Simulation summary

Compound; Space group; System; Theory; Remark; Result
RaSb2O6; P-31m; -1.5% biaxial strain in the (0001) plane; DFT (r2SCAN); -; "ΔE vs. the undeformed cell 6.409 meV per atom; avg. in-plane stress (+ = tension) -4.007 GPa"
Sn5Ge10Pb; P3m1; +2% (0001) biaxial strain; DFT (r2SCAN); doubtful; ΔE vs. the undeformed cell 7.540 meV per atom
HgInAsSe; R3m; shear strain of +3.38% between the [1-100] and [11-20] directions; PET-OMat-S (machine-learned potential); -; "ΔE vs. the undeformed cell 2.205 meV per atom; shear stress 0.712 GPa"
bismuth oxytelluride; I4/mmm; shear strain of +1.5% between the [100] and [001] directions; MACE-MPA-0 (machine-learned potential); -; "ΔE vs. the undeformed cell 0.357 meV per atom; shear stress 0.370 GPa"
CdPb4Se5; I4/mmm; under biaxial strain of +2% in the (110) plane, other dimensions fixed; DFT (PBEsol); -; "ΔE vs. the undeformed cell 8.993 meV per atom; avg. in-plane stress (+ = tension) 2.441 GPa"
ZrNbSi2Bi2; P4mm; +2.4% uniaxial strain along [001], other dimensions held; DFT (r2SCAN); -; "ΔE vs. the undeformed cell 5.476 meV per atom; longitudinal stress in uniaxial tension (+) or compression (−) 3.508 GPa"
Pd4Ag; R-3m; +1% [11-20] uniaxial strain; EAM (force field); -; "ΔE vs. the undeformed cell 0.566 meV per atom; longitudinal stress in uniaxial tension (+) or compression (−) 1.163 GPa"
Hg2Ge2PAs3; C2; +1% (001) biaxial strain; SG4; -; "ΔE vs. the undeformed cell 1.713 meV per atom; avg. in-plane stress (+ = tension) 1.194 GPa"
Ru4Cu3Al3; Cm; +0.8% (001) biaxial strain; PET-OMat-S (machine-learned potential); -; "ΔE vs. the undeformed cell 0.705 meV per atom; avg. in-plane stress (+ = tension) 0.981 GPa"
SrHg2Ga2; P4/nmm; +2% biaxial strain in the (110) plane; DFT (PBEsol); -; "ΔE vs. the undeformed cell 5.508 meV per atom; avg. in-plane stress (+ = tension) 1.849 GPa"
Y2ScZn6Al6; Fmmm; +1.2% [001] uniaxial strain; PET-OMat-S (machine-learned potential); -; "ΔE vs. the undeformed cell 0.860 meV per atom; longitudinal stress in uniaxial tension (+) or compression (−) 1.266 GPa"
Ag6GeSO8; I4_1/amd; shear strain of +4.5% between the [100] and [001] directions; DFT (PBEsol); -; "ΔE vs. the undeformed cell 2.493 meV per atom; shear stress 1.310 GPa"
WC-type niobium(III) nitride; -; shear strain of +4.5% between the [0001] and [11-20] directions; CHGNet 0.3.0 (machine-learned potential); -; "ΔE vs. the undeformed cell 4.706 meV per atom; shear stress 2.993 GPa"
Cu2HgSiS2TeSe; P1; -3% (001) biaxial strain; PET-OMAD-S (machine-learned potential); -; "ΔE vs. the undeformed cell 8.571 meV per atom; avg. in-plane stress (+ = tension) -2.135 GPa"
C2Cl4N3P; Cmcm; under biaxial strain of +1.5% in the (010) plane, other dimensions fixed; PET-OMat-S+D3(BJ) (machine-learned potential); -; "ΔE vs. the undeformed cell 0.516 meV per atom; avg. in-plane stress (+ = tension) 0.266 GPa"
CsPbInCl6; P312; +1.5% (0001) biaxial strain; MACE-MPA-0 (machine-learned potential); -; "ΔE vs. the undeformed cell 1.522 meV per atom; avg. in-plane stress (+ = tension) 0.409 GPa"